DFT results

Zn$_4$Rh$_5$Si (space group P4/mmm, #123) was studied in DFT (PBEsol), where its near-Fermi-level density of states (DOS, window half-width ≈ 0.2 eV) equals 0.424 states/eV per atom, its Hill shear modulus equals 86.44 GPa, its Young's modulus (Voigt–Reuss–Hill average) equals 227.9 GPa, its C11 equals 307.5 GPa, its C12 equals 167.6 GPa and its C13 equals 165.4 GPa.
Within DFT (PBEsol), SnRbCl$_2$I (space group P$\bar{1}$, #2) (remark: without LO-TO splitting) is found to have a highest optical phonon frequency at Γ of 285 cm-1.
NiGe$_4$(001) surface (space group P4/nbm, #125) (10.4 Å film) was studied in DFT (PBEsol), where its vacuum work function equals 4.5 eV.
AuPd$_8$(100) surface (space group I4/mmm, #139) (4.1 Å film) was studied in DFT (PBEsol), where its vacuum work function equals 4.7 eV.
Be substituting for Si (site 2 of 2) in SiO2 (space group P212121) (12.5% Be) was studied in WC, where its total magnetic moment per cell equals 2 μ_B and its max. atomic spin moment m$_s$ equals 0.379 μ_B.
Within SOGGA, ZnZr$_4$Hf(110) surface (space group P4/mmm, #123) (8.9 Å film) is found to have a near-Fermi-level density of states (DOS, window half-width ≈ 0.2 eV) of 1.556 states/eV per atom.
Fe$_5$Sb$_3$As (space group Imm2, #44) was studied in PET-OMat-S (machine-learned potential), where its bulk modulus B equals 91 GPa.
Within optB88-vdW, Hf$_5$C$_4$N(010) surface (space group Immm, #71) (6.9 Å film) is found to have a near-Fermi-level density of states (DOS, window half-width ≈ 0.2 eV) of 0.171 states/eV per atom.
In$_2$NiPd (space group Fm$\bar{3}$m, #225) was studied in TM, where its near-Fermi-level density of states (DOS, window half-width ≈ 0.2 eV) equals 0.399 states/eV per atom and its ⟨v$_F$⟩ equals 8.753 10⁵ m/s.
Tin substituting for arsenic in GaIn$_2$P$_2$As (space group P$\bar{3}$m1, #164) (1 in 4) was studied in PBEsol+D3(BJ) (remark: doubtful: it includes the strain energy of another functional's geometry), where its substitution energy E$_{sub}$ equals 0.2 eV.
Within SevenNet-0 (machine-learned potential), WTaTi(11$\bar{2}$0) surface (space group P3m1, #156) (9.0 Å film) is found to have a surface energy per unit area of 2.5 J/m².
A neutral vacant oxygen site (6-fold site) in NbSr$_6$O$_8$ (space group Fm$\bar{3}$m, #225) (30-atom cell) was studied in N12, where its near-Fermi-level density of states (DOS, window half-width ≈ 0.4 eV) equals 0.390 states/eV per atom.